Calculated properties

With HSE06@PBE, we obtain for RuOS [Pmn2$_{1}$, orthorhombic] (+1.6% (001) biaxial strain, out-of-plane dimension fixed) a theoretical band gap of 2.75 eV. With DFT-PBE, we obtain for Rb$_{5}$CuSe$_{3}$ [P$\bar{6}$2m, hexagonal] a volume of 41.4 Å³/atom.